{"formula": "Ag2CuAl", "sg": "P4mm", "xc": "HSE06", "DOS within ~0.2 eV of EF [states/eV per atom]": 0.229, "mean Fermi velocity ⟨vF⟩ [10⁵ m/s]": 10.84}
{"formula": "InAl3Sb4", "sg": "No. 115", "xc": "HSE06@PBE", "calculated band gap [eV]": 1.56}
{"formula": "CsCl-type TiRu", "case": "+2.25% [001]/[110] shear strain", "xc": "r2SCAN", "nearest-neighbor distance averaged over all atoms [Å]": 2.628, "shortest Ti–neighbor distance in the first coordination shell [Å]": 2.628, "maximum distance from Ti to its first-shell neighbors [Å]": 2.684}
{"formula": "silver aluminum diselenide", "sg": "No. 115", "case": "(001) plane strained biaxially by +1.5%", "xc": "PET-OMAD-S (machine-learned potential)", "E_strain [meV per atom]": 1.838, "avg. in-plane stress (+ = tension) [GPa]": 0.833}
{"formula": "AuCrSe2", "sg": "No. 160", "xc": "HSE06", "remark": "without LO-TO splitting", "highest Γ-point phonon frequency [1/cm]": 296}
{"formula": "Ca2SnS3", "sg": "C2/c", "case": "on the lattice of Sr2SnS3", "xc": "PBEsol", "average ε∞": 7.419, "n∞ (orientational average)": 2.724}
{"formula": "ScAlSn", "sg": "No. 63", "xc": "HSE06", "remark": "without LO-TO splitting", "highest Γ-point phonon frequency [1/cm]": 298}
{"formula": "Ti2AgAl3", "sg": "P3m1", "xc": "rSCAN", "mean atomic volume [A^3/atom]": 16.7}